crystal	space group	case	method	result
rocksalt-derived NbMg2N3	C2/m, no. 12	(10-1) facet	DFT (r2SCAN)	valence band maximum below the vacuum level 4.51 eV
BeCd3Te4	P-43m, no. 215	-	evGW0	computed bandgap 2.48 eV